Calculated properties

The (110) surface of rock-salt MgO (11.9 Å thick film) was studied in r²SCAN, where its electron affinity equals 2.16 eV. In the lab, MgO (Fm-3m) shows an electron affinity of 1 eV.
The (110) surface of orthorhombic tridymite (SiO2) in C2221 (4.4 Å film) was studied in PBE+D3(BJ), where its electron affinity equals 3.01 eV. When SiO2 (amorphous) is measured, the electron affinity is 0.9 eV (300 K, approximate).